DFT results

We ran LAK on r2SCAN geometries on an O atom (bonded to 1 In, 1 Ga and 1 Zn; 3.21 Å from the defect) at interstitial H (charge +1; as a hydroxyl; nearest metals In at 2.6 Å, In at 2.6 Å, Zn at 2.8 Å, Ga at 3.0 Å and Ga at 3.0 Å) in low-density a-InGaZnO₄ (ρ = 5.53 g/cm³) (remark: such values missed their lab check; a learned potential made the glass) and found that its ¹⁷O NMR quadrupolar coupling parameter C_Q is 4.54 MHz.

When 1-octanethiol adsorbed on a-SiO₂ with a surface OH coverage of 4.1 per nm² (2.90 nm² surface unit cell) is calculated with transition-state theory on HSE06-D3(BJ)//r2SCAN+rVV10 (remark: not checked against measurements; one patch of a glass that a learned potential made; the slab has a lower form), the k_B T² d ln k_des/dT for molecular desorption at 250 °C is 1.07 eV, the log10(k_des/s⁻¹) for molecular desorption at 150 °C is 5.6, the log10(k_des/s⁻¹) for molecular desorption at 250 °C is 8.1, the log10(k_des/s⁻¹) for molecular desorption at 350 °C is 9.7 and the log10(k_des/s⁻¹) for molecular desorption at 450 °C is 10.9.